Simulation summary

formula, symmetry, observed, theory, result
NbO2(ClO2), P21, -, r²SCAN+D4, ρ 3.67 g/cm^3
lithium monoboride, "P63/mmc, #194", -, r²SCAN, ρ 1.36 g/cm^3; decomposition energy (negative if stable) 22 meV per atom; crystal binding energy relative to isolated atoms 4.10 eV per atom; density of states at the Fermi level 0.17 per eV per atom
CuZrSiAs, "P4/nmm, #129", -, r²SCAN+rVV10, ρ 6.68 g/cm^3; crystal binding energy relative to isolated atoms 5.20 eV per atom; density of states at the Fermi level 0.149 per eV per atom
CrSeCl, "Pmmn, #59", -, r²SCAN+rVV10, ρ 4.31 g/cm^3; crystal binding energy relative to isolated atoms 3.75 eV per atom
antimony telluroiodide, "F-43m, #216", SbTeI (orthorhombic): density = 5.96 g/cm³ (X-ray density), r²SCAN+rVV10, ρ 5.52 g/cm^3; decomposition energy (negative if stable) 13 meV per atom; crystal binding energy relative to isolated atoms 2.50 eV per atom
KAcO2, C2/c, -, r²SCAN, ρ 6.27 g/cm^3; decomposition energy (negative if stable) -86 meV per atom; crystal binding energy relative to isolated atoms 5.29 eV per atom
barium oxide, "P63/mmc, #194", "BaO (Fm-3m): cohesive energy = 5.09 eV per atom; BaO (rock salt, Fm-3m): density = 5.992 g/cm³ (298 K, X-ray density)", r²SCAN, ρ 6.08 g/cm^3; decomposition energy (negative if stable) 11 meV per atom; crystal binding energy relative to isolated atoms 5.19 eV per atom
Ni3Ti3Sb4, "I-43d, #220", -, r²SCAN, ρ 7.68 g/cm^3; crystal binding energy relative to isolated atoms 4.25 eV per atom
Pt2LaCaSb2, "P-3m1, #164", -, r²SCAN, ρ 8.99 g/cm^3; decomposition energy (negative if stable) 24 meV per atom; crystal binding energy relative to isolated atoms 4.93 eV per atom; density of states at the Fermi level 0.41 per eV per atom
RbBrF2, "C2/m, #12", -, r²SCAN+rVV10, ρ 3.94 g/cm^3; decomposition energy (negative if stable) -23 meV per atom; crystal binding energy relative to isolated atoms 2.92 eV per atom
TlSbB2O6, "R-3, #148", -, PBEsol, ρ 5.53 g/cm^3
Ca3Ru(CN)4, P-1, -, r²SCAN+rVV10, ρ 3.01 g/cm^3; crystal binding energy relative to isolated atoms 5.92 eV per atom
Be2MgP2, "P-3m1, #164", -, r²SCAN+rVV10, ρ 2.44 g/cm^3; decomposition energy (negative if stable) -89 meV per atom; crystal binding energy relative to isolated atoms 3.92 eV per atom
tungsten dioxydibromide, "Cc, #9", -, r²SCAN+D4, ρ 5.55 g/cm^3; decomposition energy (negative if stable) -32 meV per atom
SnAg2BaTe4, "I222, #23", -, r²SCAN+rVV10, ρ 6.08 g/cm^3; decomposition energy (negative if stable) 32 meV per atom; crystal binding energy relative to isolated atoms 3.39 eV per atom; density of states at the Fermi level 0.03 per eV per atom
Al2RuMn, "P4/mmm, #123", -, r²SCAN, ρ 6.38 g/cm^3; decomposition energy (negative if stable) 4 meV per atom; crystal binding energy relative to isolated atoms 4.75 eV per atom; density of states at the Fermi level 0.23 per eV per atom